Calculated properties

With r2SCAN, we obtain for substitutional Hg on the Zn site in Ba3Zn2Sn2 in C2/m (1 of 8 replaced) a substitutional energy of -0.62 eV.
Calculations on substitutional Sc on the Nb site in Nb3Rh in Pm-3n (1 of 24 replaced) with PET-MAD-S 1.6 (machine-learned potential) yield a substitutional energy of 0.24 eV.
With r2SCAN, we obtain for substitutional As on the N site in Sc3GeN2 in P63/mmc (1 of 12 replaced) a substitutional energy of 3.30 eV.
Calculations on Ca substituting for Sc (9-fold site) in Sc4N2Te3 in Pnma (1 in 16) with HSE06 (remark: doubtful: it includes the strain energy of another functional's geometry) yield a substitutional energy of 1.87 eV.
With r2SCAN, we obtain for substitutional Fe on the Ga site (4-fold site) in Ga2Al4N3P3 in Cm (1 of 4 replaced) a substitutional energy of 1.28 eV.
Calculations on substitutional Eu on the Sr site in Sr2RhPt3Si4 in P-4m2 (1 of 8 replaced) with PBEsol yield a substitutional energy of -0.62 eV.
Calculations on substitutional Au on the Si site in akimotoite (magnesium metasilicate) in R-3 (1 of 8 replaced) with HSE06 (remark: doubtful: two programs disagree under PBEsol) yield a substitutional energy of 11.06 eV.
With AM05, we obtain for Ti substituting for Hf in HfNb2P in Cmcm (1 in 6) (remark: doubtful: it includes the strain energy of another functional's geometry) a substitutional energy of 0.41 eV.
Calculations on substitutional O on the N site in barium nitride hydride in R3m (1 of 7 replaced) with MACE-MPA-0 (machine-learned potential) yield a substitutional energy of -4.04 eV.
Calculations on Rh substituting for Zn in orthorhombic ZnSiN2 in Pna21 (1 in 8) with PBEsol yield a substitutional energy of 3.85 eV.
Calculations on substitutional Cd on the Ga site in BaCaZn2Ga2 in P-3m1 (1 of 8 replaced) with HSE06 yield a substitutional energy of 0.39 eV.
Calculations on Br substituting for S (site 1 of 3) in Ge2Sb4S3Te5 in Cm (1 in 9) with r2SCAN+rVV10 (remark: doubtful) yield a substitutional energy of 0.28 eV.
With HSE06, we obtain for Mg substituting for Mn in AlB2-type MnB2 in P6/mmm (1 in 8) a substitutional energy of 0.69 eV.
Calculations on substitutional Zr on the Cr site in cubic Laves phase TaCr2 (1 of 16 replaced) with HSE06 (remark: doubtful: it includes the strain energy of another functional's geometry) yield a substitutional energy of 0.65 eV.
Calculations on substitutional La on the Y site (13-fold site) in MgY2 in P4/mmm (1 of 16 replaced) with r2SCAN yield a substitutional energy of 0.00 eV.
Calculations on K substituting for Ba in BaIrGa6 in P4/mmm (1 in 4) with rMS-RPBEl (remark: doubtful: it includes the strain energy of another functional's geometry) yield a substitutional energy of 1.90 eV.
With PET-OMat-S (machine-learned potential), we obtain for Sn substituting for Ge in Cs2GeClBr5 in I4mm (1 in 4) a substitutional energy of -1.14 eV.
With PBEsol, we obtain for W substituting for Lu (site 2 of 2) in Lu2SiO5 in P21/c (1 in 8) a substitutional energy of 7.99 eV.
With revTPSS, we obtain for substitutional Ge on the As site in InAl2As2Sb in I-4m2 (1 of 10 replaced) (remark: doubtful: it includes the strain energy of another functional's geometry) a substitutional energy of 1.35 eV.
With HSE06, we obtain for substitutional P on the Se site (site 1 of 5) in Pt4SSe5Te2 in P3m1 (1 of 15 replaced) (remark: doubtful: it includes the strain energy of another functional's geometry) a substitutional energy of 0.29 eV.
Calculations on substitutional Pt on the Si site in tantalum disilicide in P3212 (1 of 18 replaced) with PET-MAD-S 1.6 (machine-learned potential) yield a substitutional energy of 0.36 eV.
With PET-MAD-S 1.6 (machine-learned potential), we obtain for substitutional Pd on the Cu site (site 3 of 3) in ScHf2Cu9 in C2/m (1 of 27 replaced) a substitutional energy of -0.76 eV.
Calculations on Zn substituting for B in SrB2PtO6 in R-3 (1 in 8) with MACE-MPA-0 (machine-learned potential) yield a substitutional energy of 4.08 eV.
With HSE06, we obtain for Sn substituting for P in Ag3PSe4 in Pmn21 (1 in 4) a substitutional energy of 0.03 eV.
Calculations on Te substituting for Sb (site 3 of 4) in GaAl4AsSb4 in R3m (1 in 28) with r2SCAN (remark: doubtful) yield a substitutional energy of -0.07 eV.
Calculations on substitutional Ti on the Nb site in PdNb2S6 in C2/m (1 of 6 replaced) with r2SCAN+D3(BJ) yield a substitutional energy of -0.11 eV.
Calculations on substitutional Na on the Si site in β1-trinickel silicide (1 of 8 replaced) with r2SCAN-L (remark: doubtful: it includes the strain energy of another functional's geometry) yield a substitutional energy of 3.44 eV.
With PBEsol+D3(BJ), we obtain for substitutional As on the S site (site 1 of 2) in Cu2CdSiS3Te in Cm (1 of 12 replaced) (remark: doubtful: it includes the strain energy of another functional's geometry) a substitutional energy of 1.79 eV.
Calculations on substitutional Bi on the Sn site in a sheet of TiNiSnS3 (1 of 6 replaced) with HSE06 (remark: doubtful: it includes the strain energy of another functional's geometry) yield a substitutional energy of -0.04 eV.
Calculations on substitutional Ni on the Pt site in BaTiPt in P4/nmm (1 of 8 replaced) with PBEsol (remark: doubtful: it relaxed to a cell whose proportions differ from the given one's by over 8%) yield a substitutional energy of 1.66 eV.
With SOGGA, we obtain for substitutional Zn on the Al site (8-fold site) in HfNi4Al3 in R-3m (1 of 12 replaced) (remark: doubtful: it includes the strain energy of another functional's geometry) a substitutional energy of 0.80 eV.
With MACE-MPA-0 (machine-learned potential), we obtain for substitutional As on the Sn site in L12 Ni3Sn in Pm-3m (1 of 8 replaced) a substitutional energy of 0.18 eV.